DFT results

Compound  Case  Theory  Remark  Classical capture barrier from the configuration-coordinate curves (electron capture at charge -2) [eV]  Marcus capture barrier (electron capture at charge -2) [eV]
sinoite (Si2N2O)  P_Si center, net spin moment: 1 μB for charge -2, 0 μB for charge -3, metastable defect configuration for charge -2  HSE  it has rearranged away from the named sites; one charge is never the lowest (negative U); such barriers missed their lab check, and real ones can be far lower  0.00  0.00